As$_3$B$_2$Ga$_2$Sb in P3m1, trigonal
functional: PBEsol
density of states within about 0.2 eV of the Fermi energy: 0.193 states/eV per atom
polycrystalline shear modulus in the Voigt-Reuss-Hill approximation: 36.86 GPa
isotropic Young's modulus in the Voigt–Reuss–Hill (VRH) scheme: 95.94 GPa
elastic constant C$_{11}$: 115.8 GPa
elastic constant C$_{12}$: 55.10 GPa
elastic constant C$_{13}$: 52.14 GPa

Pd7Ge in Fm-3m, -1.2% biaxial strain in the (001) plane
functional: optPBE-vdW
density of states within about 0.2 eV of the Fermi energy: 1.345 states/eV per atom
E$_{strain}$: 1.586 meV per atom
mean in-plane stress σ$_∥$ (positive = tensile): -1.440 GPa

Ge3SiC2 in Cm, at 2.5 GPa
functional: PBEsol
density of states within about 0.2 eV of the Fermi energy: 0.119 states/eV per atom

AlGa$_3$PSb$_3$ in R3m, rhombohedral, -0.5% (0001) biaxial strain
functional: MS-B86bl
density of states within about 0.2 eV of the Fermi energy: 0.034 states/eV per atom